[GGA-PBE] Fe4B3 [C2/c], (001) face, t_film = 7.5 Å: WF = 4.5 eV
[GGA-PBEsol] MnFe6 [C2/m], (100) face, t_film = 4.4 Å: WF = 4.4 eV
[optB88-vdW] gamma′-trinickel aluminide [Pm-3m], (111) face, t_film = 4.1 Å: WF = 4.8 eV
[GGA-PBE] B27 titanium monosilicide, (001) face, t_film = 4.9 Å: WF = 4.3 eV
[DFT-LDA] costibite CoSbS [Pmn21], (010) surface, 9.6 Å film: WF = 4.5 eV
[GGA-PBEsol] NiAl, (110) film, about 8 Å thick, with Pt for the outermost Al: WF = 5.2 eV
[DFT-LDA] NbNi3 [Pmmn], (100) face, t_film = 4.3 Å: WF = 4.9 eV
[GGA-PBE] NbAl5 [P6322], (10-10) face, t_film = 4.3 Å: WF = 4.1 eV
[GGA-PBEsol] HfSnSe4, two-dimensional structure: WF = 5.9 eV
[r²SCAN] zirconium dodecaboride (ZrB12) [Fm-3m], (001) face, t_film = 7.4 Å: WF = 5.4 eV
[GGA-PBE] Co2Al5 [C2/m], (100) face, t_film = 12.6 Å: WF = 4.3 eV
[rev-vdW-DF2] TaW2Mo2 [C2/m], (100) surface, 19.4 Å film: WF = 4.6 eV